Simulation summary

| formula | space group | case | method | remark | result |
|---|---|---|---|---|---|
| NV$_2$ | P$\bar{3}$1m, #162 | Cd dissolved, chemical potentials bounded by the elemental phases or spontaneous vacancy formation, competing compounds not considered | DFT (r2SCAN) | not checked against measurements | equilibrium activation energy of diffusion as an interstitial, from its most stable site (V-rich) 5.10 eV; equilibrium activation energy of diffusion as an interstitial, from its most stable site (N-rich) 6.74 eV |
| a-GaZnO (Ga:Zn = 2:1) | - | O atom (bonded to 3 Ga; 2.85 Å from the defect) at interstitial H (charge +1; as a hydroxyl; nearest metals Zn at 2.4 Å, Ga at 2.5 Å, Ga at 2.8 Å, Ga at 2.8 Å and Ga at 2.9 Å) | DFT (r2SCAN) | such values missed their lab check; a learned potential made the glass; includes a lasting rearrangement of the glass | quadrupole coupling C_Q of ¹⁷O 5.53 MHz; field-gradient asymmetry η 0.28 |
| In-Ga-Zn oxide (amorphous, 1:2:1 metal atomic ratio) | - | O atom (bonded to 1 In and 2 Ga; 3.82 Å from the defect) at an O vacancy holding one H (charge -1; as H on metal; the missing O was bonded to 1 In, 1 Ga and 1 Zn; nearest metals Zn at 1.7 Å, Ga at 1.9 Å, In at 2.6 Å, Ga at 3.0 Å and Ga at 3.4 Å) | DFT (r2SCAN) | such values missed their lab check; a learned potential made the glass; it may ionize in a larger cell; metals trap two of the electrons, and in HSE06 such forms are almost never as stable as charge +1 | quadrupole coupling C_Q of ¹⁷O 5.73 MHz; field-gradient asymmetry η 0.21 |
| SiCl3N(C(CH3)(NCH(CH3)2))(CH(CH3)2) adsorbed on Ni/Si-terminated NiSi(010) (axes b < a < c) | - | - | r²SCAN+rVV10//rev-vdW-DF2 | the same calculation in rev-vdW-DF2 missed its lab check; a lower, chelated state may have been missed | adsorption energy (negative if bound) -1.63 eV; formation energy (against CH4(g), NH3(g), SiH4(g), HCl(g) and H2(g)) 2.88 eV |
| amorphous Si$_2$N$_2$O with NH$_2$, OH and NH surface densities of 1.7, 3.4 and 3.4 nm⁻², respectively | - | etch step (*O)SiF3 + HF(g) + HF(g) → *OH + HF(g) + SiF4(g) (HF breaking the last Si-O back bond, with a second HF as the proton's relay; once the site has reacted with 2 HF; the site also has a dative bond to *NH2), reacting Si with initial Si–F 1.64, 1.64, 1.67 Å, Si–N 1.75 Å and Si–O 1.77 Å, 1.77 Å bond cleaved, 1.18 nm² supercell | rev-vdW-DF2//r²SCAN+rVV10 | r2SCAN+rVV10 missed its lab check on barriers; a higher saddle may lie on the way; its edge-sharing tetrahedra may be unusually reactive; one patch of a glass that a learned potential made; one site of one small amorphous model; the reference surface relaxed to a lower form; the relay never takes the proton; the surface is metastable, as it has a lower form | transition-state energy (relative to the separated reactants) 0.43 eV |
| zinc-blende ZnSe | F-43m | Cl on Se's site next to interstitial H, charge 0, C2v symmetry, local vibrational mode: the 3rd highest of 4, a bend or wag of H across its bonds to Zn and Zn | DFT (r2SCAN) | - | isotope shift of the harmonic wavenumber (D in place of the defect's H) -175.9 cm-1; harmonic H/D wavenumber ratio (D in place of the defect's H) 1.400 |
| monoclinic ZrO$_2$($\bar{1}$11) hydroxylated to 4.5 bridged OH groups/nm² | - | I atom (bonded to Hf; one of 2 alike) of intact adsorbed HfI4, adsorbate coverage of 0.75 per nm² | r²SCAN ΔSCF on r²SCAN+rVV10 geometries | not checked against measurements; a bond of the surface opens | core-level I 3d5/2 binding-energy shift (relative to I bonded to Hf in gaseous HfI4) -2.96 eV; initial-state part of the I 3d5/2 shift (relative to I bonded to Hf in gaseous HfI4) -2.04 eV; final-state (screening) part of the I 3d5/2 shift (relative to I bonded to Hf in gaseous HfI4) -0.92 eV |
| an O vacancy with 2 N in place of 2 O beside it near the interface of amorphous SiO2 on amorphous InGaZnO4 (model 2) | - | 6.6 Å into the amorphous InGaZnO4 from interface 1 | hybrid DFT (HSE06) | one site in one model; a metastable level; the glass itself may hold the carrier; involves a charge at which two N have bonded as N2 or its anion; the defect moves or rebonds away from this site; includes a wider rearrangement of the stack; an unsure charge correction; this method missed its lab check | transition level above valence band of amorphous InGaZnO4 (+3/+2) 1.69 eV |